Computed values

r2SCAN on r2SCAN+rVV10 geometries run on substrate-free Hf0.5Zr0.5O2 film 6 cation layers thick, cut parallel to the (101) plane of the tetragonal P42/nmc crystal, indexed on a 3.6 × 3.6 × 5.2 Å cell, Hf and Zr in alternate planes, with 2 H2O taken up on each face, doped with 2 Gd for Hf and 1 O vacancy per 45 Å² cell, dopants in the outermost cation layer at the face with the higher vacuum level before doping (remark: not checked against measurements) finished: solution energy relative to bixbyite Gd2O3 and monoclinic HfO2 = -0.710 eV per Gd